Simulation summary

formula & space group & system & functional & remark & surface energy [J m-2] \\
\hline
Al$_5$GaFe$_4$ & P4/mmm, tetragonal & (110) surface plane, 8.2 Å film & DFT (r2SCAN) & doubtful: it includes the strain energy of another functional's geometry & 1.39 \\